Calculated properties

1. orthorhombic HfCu$_{5}$Au$_{6}$ intermetallic [Immm]: r2SCAN mean atoms-in-molecules (AIM) charge on Hf 1.93 e, mean atoms-in-molecules (AIM) charge on Cu 0.31 e, mean atoms-in-molecules (AIM) charge on Au -0.58 e
2. Hf3Fe8Sn [R3m]: r2SCAN elastic constant C$_{11}$ 283 GPa, elastic constant C$_{12}$ 100 GPa, elastic constant C$_{13}$ 88.1 GPa, elastic constant C$_{33}$ 289 GPa, elastic constant C$_{44}$ 79.6 GPa, elastic constant C$_{14}$ -14.5 GPa
3. BiMnCl6 [C2]: r2SCAN+U+rVV10 hole effective mass parallel to the layers 3.1 m₀, DOS effective mass m*$_{DOS}$ (holes) 2.9 m₀, 300 K effective density of valence-band states N$_{V}$ 1.3e+20 cm⁻³, spacing between the uppermost valence band and the next one of like spin 0.16 eV, ΔE to VB top of opposite spin 0.33 eV
4. triclinic AgZn$_{2}$Ga$_{4}$ intermetallic [P1]: r2SCAN Drude plasma frequency 5.32 eV, root-mean-square Fermi velocity 8.01 ×10⁵ m/s, ρ$_{0λ}$ product 14.9 ×10⁻¹⁶ Ω m², lowest Drude plasma frequency 4.44 eV, largest intraband plasma frequency 6.13 eV, ρ$_{0λ}$ along the best axis 11.6 ×10⁻¹⁶ Ω m²